Computed values

formula, case, theory, remark, enthalpy relative to the separated reactants at 298 K [kJ/mol]
pre-reactive complex for gas-phase ligand exchange between IrF6 and AlH(CH3)2 to form IrHF5 and Al(CH3)2F, quartet PES, PW6B95-D3(BJ)//ωB97X-D3(BJ), not checked against measurements; strong spin-orbit coupling is left out, -240.6
complex of MoO2(CH3)Cl with Al(CH3)2Cl formed when MoO2Cl2 and Al(CH3)3 exchange ligands in the gas phase, singlet spin state, ωB97M-V//ωB97X-D3(BJ), not checked against measurements, -149.8
product complex of the gas-phase abstraction Mo(PhEt)2 + OH → Mo(cyclo[C(CHCH3)CHCHCHCHCH])(PhEt) + H2O, doublet; PhEt: ethylbenzene, PBE0-D3(BJ)//ωB97X-D3(BJ), not checked against measurements, -149.3
reactant complex of the gas-phase ligand exchange Ru(C2H5)Cp(CO)2 + Al(CH3)3 → Ru(CH3)Cp(CO)2 + Al(C2H5)(CH3)2, singlet spin state, r²SCAN-D4//ωB97X-D3(BJ), not checked against measurements, -15.6
the reactant complex of the gas-phase ligand exchange Ga(CH3)3 + AlI3 → Ga(CH3)2I + Al(CH3)I2, singlet, PW6B95-D3(BJ)//ωB97X-D3(BJ), not checked against measurements, -41.2
AlH(CH3)2···NH2 pre-reaction complex for gas-phase abstraction leading to Al(CH3)2 + NH3, in the doublet electronic state, ωB97M-V//ωB97X-D3(BJ), not checked against measurements, -127.4
product complex of the gas-phase ligand exchange Mo(CH2CHCH2)Cp(CO)2 + BH3 → MoHCp(CO)2 + BH2CH2CHCH2, singlet spin state, r²SCAN-D4//ωB97X-D3(BJ), not checked against measurements, -76.7
reactant complex of the gas-phase oxidative addition Ru(CH3)Cp(CO) + Si2H6 → Ru(SiH3)2(CH3)Cp(CO), singlet spin state, PW6B95-D3(BJ)//ωB97X-D3(BJ), not checked against measurements, -152.2
reactant adduct in the vapor-phase protolysis step RhCl3 + N2H4 → Rh(NH2NH)Cl2 + HCl, singlet spin state, PW6B95-D3(BJ)//ωB97X-D3(BJ), not checked against measurements; a ground state's spin is unsure, -182.8
complex formed by TiF4 and SiH3N(CH3)2 in the gas phase before they exchange ligands to produce Ti(N(CH3)2)F3 and SiH3F, singlet spin state, PW6B95-D3(BJ)//ωB97X-D3(BJ), not checked against measurements, -64.8
product complex of the gas-phase ligand exchange ZnCl2 + Zn(C2H5)2 → Zn(C2H5)Cl + Zn(C2H5)Cl, singlet spin state, PW6B95-D3(BJ)//ωB97X-D3(BJ), not checked against measurements, -116.8
the reactant complex of the gas-phase insertion SiH3CH3 + SiH2 → CH3SiH2SiH3, singlet, PW6B95-D3(BJ)//ωB97X-D3(BJ), not checked against measurements, -63.7
the reactant complex of the gas-phase reaction Si(CH3)3(N(CH3)2) + Si(OH)3(Si(OH)3) → Si(CH3)3(Si(OH)3) + Si(OH)3(N(CH3)2), "singlet; second reactant: a molecular model of an oxygen vacancy, which is an Si-Si bond; surface modeled: silica", PBE0-D3(BJ)//ωB97X-D3(BJ), not checked against measurements, -50.0
reactant complex of the gas-phase ligand exchange RhCp(CO)2 + Al(CH3)3 → Rh(CH3)(CO)2 + Al(CH3)2Cp, singlet spin state, ωB97M-V//ωB97X-D3(BJ), not checked against measurements, -55.8
an intermediate of the gas-phase ligand exchange TiBr4 + AlI3 → TiBr3I + AlBrI2, "singlet, with both the old and the new bonds", ωB97M-V//ωB97X-D3(BJ), not checked against measurements, -38.6
complex of TaCl4 with CH3Cl produced in the gas-phase abstraction reaction between TaCl5 and CH3, in the doublet electronic state, PW6B95-D3(BJ)//ωB97X-D3(BJ), not checked against measurements; strong spin-orbit coupling is left out, -33.4